First-principles data

TaNbMo (Fmm2, orthorhombic) by DFT-r2SCAN => elastic shear modulus 63.0 GPa, modulus of elasticity 172 GPa, Poisson's ratio σ 0.36, ρ 11.9 g/cc, bulk modulus of elasticity 209 GPa, universal anisotropy index (5G_V/GR + KV/KR − 6) 1.0; vs experimental value: TaNbMo (bcc, Im-3m): bulk modulus 174 GPa (polycrystal, as laser-clad deposit, some gas porosity)
Rh5GeB2 (Immm) by DFT-r2SCAN => real permittivity ε′ at 633 nm -4.5, ε″(633 nm) 28
CaLa3Y2Se6 (C2/m, monoclinic) by r²SCAN+rVV10 => ρλ along the worst axis 21.2 ×10⁻¹⁶ Ω m²
Mg2AgAl3 (R-3m, rhombohedral) by DFT-r2SCAN => real permittivity ε′ at 633 nm -22, ε″(633 nm) 24
Na2Ag2US4 (C2/m) by DFT-r2SCAN => electron effective mass mn* (density of states) 3.4 m_e, effective conduction band density of states (300 K) 1.6e+20 cm^-3, E(next same-spin CB) − E(lowest CB) 0.11 eV, absolute energy difference between the majority- and minority-spin conduction band edges 0.61 eV, hole effective mass mh* 2.3 m_e, valence band DOS mass 2.9 m_e
In7IrVO8 (F-43m, cubic) by r²SCAN shifted to the HSE06 gap => long-wavelength refractive index 2.37, electronic part of the relative permittivity (εel) 5.61, real part of the complex refractive index at 589 nm 2.52, threshold energy for direct absorption of 1 per micrometer 2.27 eV, calculated absorption onset relative to the band gap 0.49 eV, threshold energy for direct absorption of 10 per micrometer 3.34 eV
RbCaBiBr6 (P312, trigonal) by r²SCAN+rVV10 => average Rb Bader charge 0.86 e, average Ca Bader charge 1.56 e, average Bi Bader charge 1.55 e, average Br Bader charge -0.66 e
SnSbSe3 (P2_1/m, monoclinic) by r²SCAN+rVV10 => stiffness coefficient c11 69.3 GPa, stiffness coefficient c12 32.0 GPa, stiffness coefficient c13 23.8 GPa, stiffness coefficient c22 66.7 GPa, stiffness coefficient c23 27.3 GPa, stiffness coefficient c33 44.3 GPa